First-principles data

HSE run on W4AuGeC2 (space group P-6m2) finished: lowest Γ-point phonon frequency excluding acoustic modes (imaginary reported as negative) = 57.51 cm⁻¹